* HfPtTe4 (space group P-3m1), neutral antisite Hf on the Te sublattice (next to 3 Hf), 24-atom simulation cell: r2SCAN+rVV10 density of states within about 0.4 eV of the Fermi level 0.429 states/eV per atom
* HfMoFe4 (space group F-43m), Sc substituting for Hf, 1 in 4: TM density of states within about 0.4 eV of the Fermi level 1.245 states/eV per atom, spin polarisation near the Fermi level 13.06 %, largest spin moment on one atom 1.939 μB
* Mn2FePdNi8 (space group Amm2), neutral Ni vacancy (site 3 of 5), 24-atom cell: DFT-r2SCAN density of states within about 0.4 eV of the Fermi level 0.615 states/eV per atom, spin polarisation near the Fermi level -46.67 %, net spin moment of the cell 31.73 μB, largest spin moment on one atom 3.818 μB
* Sc2Ru3Ni (space group R-3m), neutral O interstitial, 24-atom simulation cell: OFR2 density of states within about 0.4 eV of the Fermi level 0.853 states/eV per atom
* W3Ti5Si8 (space group Pmm2), neutral Si vacancy (site 3 of 4), 32-atom simulation cell: DFT-r2SCAN density of states within about 0.4 eV of the Fermi level 0.571 states/eV per atom
* KScTe4 (space group P4/nbm): DFT (LDA) density of states within about 0.4 eV of the Fermi level 0.298 states/eV per atom
* RuTlTeO6 (space group P312): DFT-HSE06 density of states within about 0.4 eV of the Fermi level 0.065 states/eV per atom, spin polarisation near the Fermi level -44.98 %, largest spin moment on one atom 1.162 μB
* Ni2Ge (space group P63/mmc), As substituting for Ni (11-fold site), 1 in 24: MS-PBEl density of states within about 0.4 eV of the Fermi level 0.516 states/eV per atom
* HfTaCN (space group P3m1), O at the C position, site fraction 1/9: DFT-HSE06 density of states within about 0.4 eV of the Fermi level 0.208 states/eV per atom
* HfV3O8 (space group Pmmm), In at the vanadium position (site 1 of 3), site fraction 1/9: DFT-r2SCAN density of states within about 0.4 eV of the Fermi level 0.294 states/eV per atom, spin polarisation near the Fermi level 98.52 %, net spin moment of the cell 7 μB, largest spin moment on one atom 0.996 μB
* Sr2In3 (space group Fdd2), neutral Sr vacancy, 30-atom simulation cell: DFT-PBEsol density of states within about 0.4 eV of the Fermi level 0.627 states/eV per atom
* MgZr2Ti (space group P4/mmm), neutral antisite Zr on the Ti sublattice, 36-atom simulation cell: DFT-PBEsol density of states within about 0.4 eV of the Fermi level 0.931 states/eV per atom